Computed values

At the PBE0-D3(BJ)//ωB97X-D3(BJ) level, the gas-phase dissociative electron attachment e⁻ + In(tBu)2 → In(tBu) + tBu⁻ (remark: not checked against measurements) shows a thermodynamic threshold energy at 0 K of 0.89 eV.
According to r²SCAN+rVV10, a free-standing (011) film of 8 cation layers cut from polar orthorhombic (Pca21) Hf0.5Zr0.5O2 (polar axis c, Hf and Zr in alternate planes, 1×2 cell, with 1 × (OH⁻ added on the positive face and H⁺ added on the negative face) per 75 Å² cell) (remark: not checked against measurements) has an average metal–oxygen bond distance for O bonded to 2 cations at the positively poled surface of 2.00 angstrom, an average q_Bader of O bound to 2 cations (P+ face) of -1.26 e, an average metal–oxygen bond distance for O bonded to 3 cations at the positively poled surface of 2.13 angstrom, an average q_Bader of O bound to 3 cations (P+ face) of -1.31 e, an average metal–oxygen bond distance for O bonded to 4 cations at the positively poled surface of 2.20 angstrom and an average q_Bader of O bound to 4 cations (P+ face) of -1.36 e.
At the r²SCAN+rVV10 level, the reaction Si-H + H2O → Si-OH + H2 of one molecule with one Si-H bond in a-Si:H with C_H = 10 at.% (simulation cell: H12Si108) (at one 1.49 Å bond picked as typical, with the attacked Si bonded to H at 1.49, H at 1.49, Si at 2.34 and Si at 2.36 Å, and the leaving H to 1 Si) (remark: a learned potential made the glass; some cells of the glass have a lower form) shows a zero-point correction ΔE_ZPE for the intact molecule adjacent to the bond before reaction (vs. isolated molecule and pristine glass) of 0.09 eV, a ZPE correction to the TS energy (relative to the gas-phase molecule and the empty glass) of -0.06 eV and a ZPVE correction to the reaction energy (free molecule and guest-free glass as reactants, by-product released to the gas phase) of -0.14 eV.
At the PBE0-D3(BJ)/SMD//B3LYP-D4 level, the cleavage of the Si-N bond in Si(NHSiH3)F2-NHSiH3 (a Si3N4 model cluster) by aqueous F⁻ (3 added explicit waters, c(etchant) = 1 mol/L, along the associative path) (remark: this method missed its lab check; the change with temperature is unreliable; ωB97M-V's Si-N barriers are far below those from measured etch rates) shows a common logarithm of the transition-state theory (TST) rate per bond per second in 1 molar etchant at 80 °C of 2.8.
At the scalar-relativistic PBE0 level, a neutral Mg atom interacting with a neutral Al atom in vacuum (state: lowest found, energy reference: free atoms) (remark: not checked against measurements) shows a two-body interaction energy at 0.8 Å separation of 100.4 eV, a two-body interaction energy at 0.9 Å separation of 64.02 eV, a two-body interaction energy at 1 Å separation of 42.96 eV, a two-body interaction energy at 1.1 Å separation of 30.21 eV, a two-body interaction energy at 1.2 Å separation of 22.06 eV and a two-body interaction energy at 1.3 Å separation of 16.50 eV.
At the rev-vdW-DF2 level, cyclo[C(CCH2)CHCHCHCH] adsorbed on Ru/Si-terminated CsCl-type RuSi(110) shows a zero-point energy change on adsorption (ΔZPE) of 0.05 eV, a total net Bader charge summed over the adsorbate atoms of -1.56 e, a ΔΦ_ads at an area of 0.97 nm² per adsorbate of -0.90 eV and a harmonic ν_max of the adsorbate of 3121 cm^-1.
According to rev-vdW-DF2, an adlayer of atomic Al on Al-terminated θ-CuAl2(001) (supercell area of 1.46 nm²) has a WF at 0.7 per nm² of 4.20 eV, a layer-averaged Bader charge of the adsorbates at a surface density of 0.7 nm⁻² of 0.09 e, a WF at 10.9 per nm² of 4.33 eV, a layer-averaged Bader charge of the adsorbates at a surface density of 10.9 nm⁻² of 0.13 e, a WF at 13.7 per nm² of 4.33 eV and a layer-averaged Bader charge of the adsorbates at a surface density of 13.7 nm⁻² of 0.09 e.
According to PBEsol on HSE06 geometries, Al substituting for Sn (Al_{Sn}) in rutile SnO2 (charge +1, spin 1, about C1 symmetry, nucleus: Al with 6 O at 1.84 to 2.10 Å, part of the defect, 2.09 Å from the atom with the most spin) (remark: not a gapped ground state in this method) has a ²⁷Al C_Q of 3.17 MHz and a net unpaired spin inside the atomic Voronoi polyhedron of -0.010 electrons.
At the GGA-PBEsol level, interstitial As in C [Fd-3m] (in the lowest form on its migration path) (remark: the same calculation in r2SCAN missed its lab check) shows a min eig(P_ij), elastic dipole tensor, q = +1, E_F − E_VBM = 0 (positive for expansion) of 41.0 eV, an intermediate principal double-force moment of the defect (elastic dipole, positive = expansive), charge +1, Fermi level at the top of the valence band of 47.3 eV and a maximum eigenvalue of the elastic dipole tensor P_ij for q = +1 and E_F = E_VBM (positive = expansive) of 89.2 eV.
At the r²SCAN+rVV10 with HSE06 band edges level, F substituting for N (F_{N}) in hexagonal BN (growth conditions chosen to minimise the dopant's formation energy, chemical potentials of -4.03 eV (F) and -2.81 eV (N) referenced to the elements) (remark: not checked against measurements) shows a defect formation energy ΔH_D,q (q = +1, E_F = E_V) of 2.99 eV, a defect formation energy ΔH_D,q (q = 0, E_F = E_V) of 4.38 eV, a defect formation energy ΔH_D,q (q = -1, E_F = E_V) of 9.29 eV and an energy of defect formation with the Fermi level at the gap centre of 4.38 eV.
According to harmonic transition-state theory on RPBE//rev-vdW-DF2, the reaction Ta(NH)Cl* + H* → Ta(NH)* + HCl* on N-terminated ε-TaN(10-11) (remark: freeing the products takes more than this barrier; probably too high; only an estimate, as no saddle converged; a reactant or product has no intact minimum) has a base-10 logarithm of the per-site forward rate constant in s⁻¹ at 200 °C and unit coverages of -21.4, a base-10 logarithm of the per-site forward rate constant in s⁻¹ at 300 °C and unit coverages of -15.2 and a base-10 logarithm of the per-site forward rate constant in s⁻¹ at 400 °C and unit coverages of -10.9.
At the r²SCAN+rVV10 level, the reaction PH3(g) → PH2* + H* (dissociative adsorption) at the two atoms of one dimer (bare Si and bare Si) on clean Si(001)-2×1, strained by −1.5% in its plane (2.29 nm² cell) shows a P-Si bond length of the newly formed bond in the product of 2.27 angstrom and a H-Si bond length of the newly formed bond in the product of 1.49 angstrom.